First-principles data

* ZrIrCo4 in F-43m, +1.5% uniaxial strain along [001]: GGA-PBEsol calculated energy gap 0.00 eV
* monoclinic Ti6AlGa2N3 in C2/m: GAM (remark: doubtful: it includes the strain energy of another functional's geometry) ΔH_f -0.81 eV atom⁻¹
* monoclinic Sr2CuF8 in C2/m: GGA-PBEsol cell volume per atom 14.7 Å3/atom
* C16H10O4S10 in P-1: PET-MAD-S 1.6+D3(BJ) (machine-learned potential) (remark: without LO-TO splitting) ω_max(Γ) 3176 cm⁻¹